First-principles data

r²SCAN with HSE06 band edges run on PdGa5–ZnO(10-10) interface (remark: this method failed its lab check) finished: electron barrier = 0.00 eV, hole barrier = 2.50 eV
r²SCAN+rVV10 run on Cmc21 Mg2PN3(100) on I41/a BaWO4(101) finished: work of separation = 0.99 J/m², shortest distance across = 2.07 Å, interface dipole = 1.58 eV
r²SCAN+rVV10 run on BL AsTeO4(OH) finished: work of separation = 0.384 J/m², shear stiffness = 38.8 GPa/nm, gap between the layers' outermost nuclei = 0.791 Å
r²SCAN run on V3Si–ZnTe(110) interface finished: interface energy = 1.30 J/m²
r²SCAN with HSE06 band edges run on Pt3In–InGaAs2(001) interface (remark: this method failed its lab check) finished: electron barrier = 0.10 eV, hole barrier = 0.42 eV
r²SCAN+rVV10 with HSE06 band edges run on fcc Cu(111) on a rhombohedral Ga2O3(0001) substrate (remark: this method failed a lab check: a barrier's change between two metals on one substrate) finished: electron barrier = 1.57 eV, hole barrier = 3.06 eV [observed: Cu on Ga2O3 (β): Schottky barrier for electrons = 0.98 eV (6e+16 carriers per cm³, n-type, plain Schottky diode, ideality factor 1.05, I-V)]
r²SCAN+rVV10 run on C2/m Hf2Te(100) on Pnma YCrO3(100) finished: shortest distance across = 2.03 Å, interface dipole = 0.30 eV
r²SCAN with HSE06's opening run on SiO2(amorphous)/HfO2(largely crystalline) with a layer of RbO_x containing 10.9×10¹⁴ cations/cm² (remark: a learned potential made the glass; this method failed its lab check) finished: calculated slab gap = 3.337 eV
r²SCAN+rVV10 run on Pm-3m SmRh(110) on Fm-3m NiO(100) (remark: this method failed a lab check: work of separation) finished: work of separation = 2.16 J/m²
r²SCAN+rVV10 run on half-Heusler TaRuSb(100)/tetragonal Cu2CdSiTe4(001) junction finished: work of separation = 2.11 J/m², shortest distance across = 2.60 Å, interface dipole = -0.14 eV
r²SCAN run on film of IrSi3 on amorphous ZrO2 (remark: a learned potential made the glass; this method failed a lab check: effective work function on HfO₂) finished: effective work function = 3.824 eV
r²SCAN+rVV10 run on CuZn(110)–C40-structured TaSi2(11−21) interface finished: work of separation = 2.80 J/m², work of adhesion (at most twice the metal's surface energy) = 2.80 J/m², contact angle = 43 degrees, spacing = 1.82 Å
r²SCAN+rVV10 run on rhombohedral MoB2(10-14)/hexagonal WC(10-11) junction finished: work of separation = 4.92 J/m², shortest distance across = 2.18 Å, contact potential = 0.70 eV
r²SCAN+rVV10 run on tetragonal CuAl2(211)/rhombohedral RbNdO2(10-14) junction finished: shortest distance across = 1.77 Å, interface dipole = 2.65 eV
r²SCAN+rVV10 run on Fm-3m CaF2(110) on Fm-3m Pt(110) (remark: an idealized interface; this method failed its lab check) finished: inverse interface capacitance with frozen ions = 0.9 m²/F, added equivalent oxide thickness with frozen ions = 0.3 Å
r²SCAN+rVV10 run on W(110) on YVO4(100) (zircon structure) (remark: the interface didn't stay intact; this method failed a lab check: a work of adhesion's change between two substrates) finished: work of separation = 1.48 J/m², work of adhesion (at most twice the metal's surface energy) = 1.48 J/m², contact angle = 128 degrees
a dielectric-dependent hybrid+SOC run on KTa0.5Sb0.5O3/YGa0.75In0.25O3 interface, coherently strained to (001)-oriented SrTiO3 finished: hole barrier from the first layer into the second = -0.312 eV, calculated first layer's gap = 5.484 eV, calculated second layer's gap = 5.743 eV
HSE06+SOC run on Zn0.375Cd0.625S/Si0.0625Ge0.9375 interface, coherently strained to (110)-oriented Ge (remark: this method failed a lab check: barrier for electrons) finished: electron barrier from the first layer into the second = 0.254 eV
r²SCAN+rVV10 run on P63/mmc GaSe(0001) on R-3m RbHoSe2(0001) finished: work of separation = 0.19 J/m², shortest distance across = 3.47 Å, interface dipole = 1.92 eV
r²SCAN+rVV10 run on hexagonal GaN(11-20)/monoclinic InGa3N4(010) [wurtzite (11-20)] junction finished: work of separation = 3.92 J/m², shortest distance across = 1.93 Å, interface dipole = 0.21 eV
r²SCAN with HSE06 band edges run on WC–Si(001) interface (remark: this method failed its lab check) finished: electron barrier = 0.47 eV, hole barrier = 0.65 eV
r²SCAN with HSE06 band edges run on film of largely disordered Lu3Zn on amorphous Al2O3 (remark: a learned potential made the glass; doubtful) finished: hole barrier = 5.252 eV
r²SCAN+rVV10 run on Sr(001)–litharge-structured SnO(001) interface finished: spacing = 2.98 Å
r²SCAN with HSE06 band edges run on Re3B–Si(001) interface (remark: this method failed its lab check) finished: electron barrier = 0.42 eV, hole barrier = 0.70 eV